First-principles data

| Formula | Space group | System | expt. | Method | Remark | Result |
|---|---|---|---|---|---|---|
| tantalum(IV) sulfide | No. 160 | under an applied pressure of 6 GPa | - | vdW-DF3-opt2 | - | electronic density of states near the Fermi level (within about 0.2 eV) 0.745 states/eV per atom; average Fermi velocity 2.932 10⁵ m/s |
| Zr$_2$VGe$_6$ | No. 21 | - | - | r²SCAN | - | E$_f$ -0.36 eV atom⁻¹ |
| Xe | P63/mmc | at 1.5 GPa | Xe (solid) at ambient pressure: band gap 9.28 eV (Wannier exciton series limit, exciton absorption spectra) | HSE06+D3 | - | computed band gap 7.50 eV |
| silver aluminum oxide | No. 166 | using the AgGaO$_2$ cell parameters | - | r²SCAN | - | Hill shear modulus 59.97 GPa; isotropic Young's modulus in the Voigt–Reuss–Hill (VRH) scheme 153.7 GPa; C$_{11}$ 220.8 GPa; C$_{12}$ 58.13 GPa; C$_{13}$ 35.63 GPa |
| Fr$_2$AsOF$_5$ | No. 107 | - | - | PBEsol | doubtful: the cell isn't fully relaxed | average volume per atom 21.4 A^3/atom |
| TiMnFePt | No. 216 | (001) plane strained biaxially by +2.25%, remaining dimensions unchanged | - | r²SCAN | doubtful | electronic density of states near the Fermi level (within about 0.2 eV) 0.669 states/eV per atom; average Fermi velocity 2.647 10⁵ m/s; spin polarization ratio near the Fermi energy -26.82 %; largest local spin magnetic moment μ$_{spin}$ 3.826 μB; orbital contribution to the magnetic moment of the most magnetic element 0.029 μB; strain energy per atom 14.45 meV per atom |
| HfTa$_3$ | No. 225 | - | - | LDA | - | average volume per atom 17.9 A^3/atom |
| Zr$_3$IrCo$_2$ | No. 164 | - | - | GAM | - | electronic density of states near the Fermi level (within about 0.4 eV) 0.794 states/eV per atom; spin polarization ratio near the Fermi energy 13.55 %; largest local spin magnetic moment μ$_{spin}$ 1.470 μB |